Simulation summary

* α-cristobalite SiO2(101) with 4.9 single silanols per nm², reaction O-H* + GaMe3 → O-GaMe2* + CH4 (first ligand exchange), 1.63 nm² cell: r²SCAN+rVV10 (remark: not checked against measurements) E$_{ads}$ of the unreacted molecule (negative = bound) -0.80 eV, energy of reaction between isolated reactants and isolated products -1.45 eV, energy of the separated products relative to the separated reactants, at the best site found -1.80 eV, reaction energy to the adsorbed product state, referenced to the separated reactants, before desorption -1.67 eV, desorption energy E$_{des}$ (gaseous product) 0.22 eV
* clean Si(001)-2×1, reaction NH3(g) → NH2* + H* (dissociative adsorption) at neighbouring atoms of two dimers in one row (bare Si and bare Si), 2.36 nm² cell: r²SCAN+rVV10 (remark: not checked against measurements) E$_{ads}$ of the unreacted molecule (negative = bound) -1.66 eV